First-principles data

| crystal | space group | system | theory | remark | result |
|---|---|---|---|---|---|
| Sc3ZrO | Pm-3m | neutral Sc vacancy, 40-atom cell | LDA | - | DOS within ~0.4 eV of E_F 1.304 states/eV per atom |
| Ca5In | P-1 | - | vdW-DF-cx | - | DOS within ~0.4 eV of E_F 0.876 states/eV per atom |
| La2FeZnO6 | No. 148 | - | r2SCAN+SOC | - | DOS within ~0.4 eV of E_F 0.151 states/eV per atom; maximum site-projected spin moment 3.517 μB; magnitude of the largest atomic orbital magnetic moment 0.008 μB |
| HfSnS2Te2 | No. 156 | - | optB88-vdW | - | DOS within ~0.4 eV of E_F 0.281 states/eV per atom |
| Pt5NiGeSi2 | No. 5 | neutral Si on the Ge site, simulation box of 36 atoms | PBEsol | - | DOS within ~0.4 eV of E_F 0.328 states/eV per atom |
| nickel monosilicide | No. 59 | - | GAM | doubtful: it relaxed to a cell whose proportions differ from the given one's by over 8% | DOS within ~0.4 eV of E_F 0.260 states/eV per atom |
| CaCu2Al | No. 194 | - | mBEEF | doubtful | DOS within ~0.4 eV of E_F 0.440 states/eV per atom |
| WPt2 | No. 71 | Ca at the Pt position, 5.56% Ca-doped | LDA | - | DOS within ~0.4 eV of E_F 0.598 states/eV per atom |
| ordered MoSi0.5Ge1.5 | No. 8 | neutral Ge vacancy (next to 5 Ge and 5 Mo), simulation box of 36 atoms | HSE06 | - | DOS within ~0.4 eV of E_F 0.314 states/eV per atom |
| LaNiAgSi2 | No. 129 | - | WC | - | DOS within ~0.4 eV of E_F 0.390 states/eV per atom |
| MnIr3Al2 | No. 123 | Ga at the Al position, site fraction 1/8 | PBEsol | - | DOS within ~0.4 eV of E_F 0.422 states/eV per atom; total magnetization of the cell 0.055 μB; maximum site-projected spin moment 3.413 μB |
| Ti6CuSe2 | P-62m | - | HSEsol+SOC | - | DOS within ~0.4 eV of E_F 0.422 states/eV per atom |
| PtAl4Si | No. 123 | neutral Pt vacancy, simulation box of 24 atoms | r2SCAN+rVV10 | - | DOS within ~0.4 eV of E_F 0.335 states/eV per atom |
| Y3PdAg2 | No. 164 | Pt at the Pd position, site fraction 1/6 | optB88-vdW | - | DOS within ~0.4 eV of E_F 0.735 states/eV per atom |
| ZrRh3Zn2 | No. 164 | - | r2SCAN+SOC | - | DOS within ~0.4 eV of E_F 0.349 states/eV per atom |
| L12 TiRh3 | - | - | rev-vdW-DF2 | - | DOS within ~0.4 eV of E_F 0.874 states/eV per atom |
| Zr4Ti3N7 | No. 2 | - | HSE06 | - | DOS within ~0.4 eV of E_F 0.314 states/eV per atom |
| Ir2Ni4In2C | P4/mmm | neutral C vacancy, 36-atom cell | r2SCAN+rVV10 | doubtful: the average over energy may be far from the value at the Fermi level itself, and can even change the other way | DOS within ~0.4 eV of E_F 0.696 states/eV per atom |
| ordered Ge0.125Si0.875 | No. 166 | Mg at the Si position (next to 6 Si), site fraction 1/28 | r2SCAN | - | DOS within ~0.4 eV of E_F 0.460 states/eV per atom |
| ScZrSi | No. 157 | Ge at the Si position (next to 6 Sc and 3 Zr), site fraction 1/18 | r2SCAN-L | - | DOS within ~0.4 eV of E_F 1.060 states/eV per atom |
| ScZr2InN | No. 123 | - | vdW-DF-cx | - | DOS within ~0.4 eV of E_F 0.662 states/eV per atom |
| MnNi3S4 | P-43m | As substituting for S, 1 in 16 | optB88-vdW | - | DOS within ~0.4 eV of E_F 0.614 states/eV per atom |
| Ru2PtAl3 | Cmmm | neutral Ru vacancy, 24-atom cell | HSE06 | - | DOS within ~0.4 eV of E_F 0.202 states/eV per atom |
| Hf4Ta4Mn3Ru5 | No. 215 | - | PBEsol | - | DOS within ~0.4 eV of E_F 0.482 states/eV per atom; highest phonon frequency at q = 0 for the cell used in the calculation 248.1 cm^-1; HfTaMn2–HfTaRu2 mixing energy (Fm-3m endmembers as reference) -46.66 meV per atom |